Simulation summary

crystal; system; method; remark; lattice part of the thermal conductivity at 300 K with 1 × 10²¹ defects per cm³ [W/(m·K)]
4H-SiC; Zn_i center, direction-averaged, 4H stacking, uncharged defect; PBEsol (partly with r²SCAN force constants) + T-matrix and Boltzmann transport; "the same calculation in r2SCAN missed its lab check; rough, as it's largely extrapolated to long waves; from a small supercell, whose images affect the defect strongly"; 53.3